| formula | symmetry | functional | remark | calculated combined extension of occupied and unoccupied surface states into the gap [eV] | calculated extent of occupied surface states into the band gap [eV] | calculated intrusion of empty surface bands into the bulk gap [eV] |
|---|---|---|---|---|---|---|
| Ca3CdMgO5 | Cm, monoclinic | a search for surface states (r2SCAN) | may differ on a face or cut of like energy | 0.29 | 0.00 | 0.29 |
| Sr2(AsO4)Cl | Pbcm | a search for surface states (r2SCAN) | - | 0.09 | 0.09 | 0.00 |